We ran revPBE on AlB2N3 (Cmc21) (remark: doubtful: it includes the strain energy of another functional's geometry) and found that its mixing energy relative to AlN and BN in the P63mc structure is 157.3 meV per atom.
We ran PBE on hexagonal AlB3N4 (P6_3mc) and found that its mixing energy relative to AlN and BN in the P63mc structure is 217.9 meV per atom.